First-principles data

BSE on r2SCAN gives LuBi2O4Br (P4/mmm, No. 123) a linear dichroism of the O K edge of 1.19 Mb and a depth of the O K edge's first peak under the conduction band by the Bethe-Salpeter equation of -1.3 eV.
BSE on r2SCAN predicts that SrO3 (Aea2, No. 41) has a linear dichroism of the O K edge of 2.69 Mb and a depth of the O K edge's first peak under the conduction band by the Bethe-Salpeter equation of 4.7 eV.
BSE on r2SCAN gives SrBiO2Br (Cmcm) a linear dichroism of the O K edge of 2.82 Mb and a depth of the O K edge's first peak under the conduction band by the Bethe-Salpeter equation of 0.7 eV.
BSE on r2SCAN gives Sr3SiO (Pnma) a linear dichroism of the O K edge of 0.233 Mb and a depth of the O K edge's first peak under the conduction band by the Bethe-Salpeter equation of -1.6 eV.
BSE on r2SCAN predicts that Li2Ta4O11 (R-3c, No. 167) has a linear dichroism of the O K edge of 1.14 Mb and a depth of the O K edge's first peak under the conduction band by the Bethe-Salpeter equation of 0.9 eV.
BSE on r2SCAN gives Ba2ZnO3 (C2/c) a linear dichroism of the O K edge of 2.48 Mb and a depth of the O K edge's first peak under the conduction band by the Bethe-Salpeter equation of 0.6 eV.
BSE on r2SCAN predicts that M'-type TmTaO4 has a linear dichroism of the O K edge of 1.95 Mb and a depth of the O K edge's first peak under the conduction band by the Bethe-Salpeter equation of 1.9 eV.
BSE on r2SCAN predicts that Tl3BO3 (P63/m, No. 176) has a linear dichroism of the O K edge of 1.91 Mb and a depth of the O K edge's first peak under the conduction band by the Bethe-Salpeter equation of -0.5 eV.
BSE on r2SCAN gives Ca2Al2O5 (Ima2, No. 46) a linear dichroism of the O K edge of 1.28 Mb and a depth of the O K edge's first peak under the conduction band by the Bethe-Salpeter equation of -1.6 eV.
BSE on r2SCAN gives β-MgMoO4 a linear dichroism of the O K edge of 3.25 Mb and a depth of the O K edge's first peak under the conduction band by the Bethe-Salpeter equation of 3.0 eV.
BSE on r2SCAN predicts that YCuW2O8 (P2/c, No. 13) has a linear dichroism of the O K edge of 1.49 Mb and a depth of the O K edge's first peak under the conduction band by the Bethe-Salpeter equation of 1.1 eV.
BSE on r2SCAN gives SiP2O7 (P63/m, No. 176) a linear dichroism of the O K edge of 1.25 Mb and a depth of the O K edge's first peak under the conduction band by the Bethe-Salpeter equation of 1.2 eV.
BSE on r2SCAN predicts that Ba5OS4 (I4, No. 79) has a linear dichroism of the O K edge of 1.02 Mb and a depth of the O K edge's first peak under the conduction band by the Bethe-Salpeter equation of -0.4 eV.
BSE on r2SCAN predicts that LiNbO3-type ZnTiO3 (R3c) has a linear dichroism of the O K edge of 1.16 Mb and a depth of the O K edge's first peak under the conduction band by the Bethe-Salpeter equation of 1.6 eV.
BSE on r2SCAN gives Sr3ErRhO6 (R-3c) a linear dichroism of the O K edge of 0.72 Mb and a depth of the O K edge's first peak under the conduction band by the Bethe-Salpeter equation of 2.2 eV.
BSE on r2SCAN predicts that Rb2BaO2 (P-3m1) has a linear dichroism of the O K edge of 0.69 Mb and a depth of the O K edge's first peak under the conduction band by the Bethe-Salpeter equation of 0.1 eV.
BSE on r2SCAN predicts that Ca2Al3O6F (P-1, No. 2) has a linear dichroism of the O K edge of 1.51 Mb and a depth of the O K edge's first peak under the conduction band by the Bethe-Salpeter equation of 0.0 eV.
BSE on r2SCAN predicts that Lu4Al2O9 (P21/c, No. 14) has a linear dichroism of the O K edge of 2.00 Mb and a depth of the O K edge's first peak under the conduction band by the Bethe-Salpeter equation of 0.0 eV.
BSE on r2SCAN predicts that Ba2BiNbO6 (R-3, No. 148) has a linear dichroism of the O K edge of 0.354 Mb and a depth of the O K edge's first peak under the conduction band by the Bethe-Salpeter equation of 1.0 eV.
BSE on r2SCAN gives DyBi2O4Br (P4/mmm, No. 123) a linear dichroism of the O K edge of 1.09 Mb and a depth of the O K edge's first peak under the conduction band by the Bethe-Salpeter equation of -1.4 eV.
BSE on r2SCAN gives Sr4PtO6 (R-3c) a linear dichroism of the O K edge of 0.267 Mb and a depth of the O K edge's first peak under the conduction band by the Bethe-Salpeter equation of 2.4 eV.
BSE on r2SCAN gives Sr3Nb2O8 (R-3m, No. 166) a linear dichroism of the O K edge of 1.11 Mb and a depth of the O K edge's first peak under the conduction band by the Bethe-Salpeter equation of 2.3 eV.
BSE on r2SCAN gives wolframite-type MgWO4 (P2/c) a linear dichroism of the O K edge of 3.93 Mb and a depth of the O K edge's first peak under the conduction band by the Bethe-Salpeter equation of 2.4 eV.
BSE on r2SCAN gives BiScO3 (R3c, No. 161) a linear dichroism of the O K edge of 0.66 Mb and a depth of the O K edge's first peak under the conduction band by the Bethe-Salpeter equation of 0.2 eV.
BSE on r2SCAN gives tetragonal ZrOS (P4/nmm, No. 129) a linear dichroism of the O K edge of 1.08 Mb and a depth of the O K edge's first peak under the conduction band by the Bethe-Salpeter equation of -2.2 eV.
BSE on r2SCAN gives Sr2Mg(BO3)2 (C2/m, No. 12) a linear dichroism of the O K edge of 4.25 Mb and a depth of the O K edge's first peak under the conduction band by the Bethe-Salpeter equation of 2.0 eV.
BSE on r2SCAN gives scheelite-type DyNbO4 a linear dichroism of the O K edge of 0.79 Mb and a depth of the O K edge's first peak under the conduction band by the Bethe-Salpeter equation of 2.0 eV.
BSE on r2SCAN predicts that Ba4CaCu2O6(CO3) (Pmm2, No. 25) has a linear dichroism of the O K edge of 2.53 Mb and a depth of the O K edge's first peak under the conduction band by the Bethe-Salpeter equation of 2.0 eV.
BSE on r2SCAN predicts that Ag2SeO4 (Fddd) has a linear dichroism of the O K edge of 0.978 Mb and a depth of the O K edge's first peak under the conduction band by the Bethe-Salpeter equation of 0.3 eV.
BSE on r2SCAN predicts that DyVO4 (I41/amd, No. 141) has a linear dichroism of the O K edge of 1.55 Mb and a depth of the O K edge's first peak under the conduction band by the Bethe-Salpeter equation of 2.2 eV.
BSE on r2SCAN gives Mg3ZnO4 (Pmn21) a linear dichroism of the O K edge of 0.70 Mb and a depth of the O K edge's first peak under the conduction band by the Bethe-Salpeter equation of -2.0 eV.
BSE on r2SCAN predicts that KNbO3 (Amm2) has a linear dichroism of the O K edge of 1.58 Mb and a depth of the O K edge's first peak under the conduction band by the Bethe-Salpeter equation of 0.7 eV.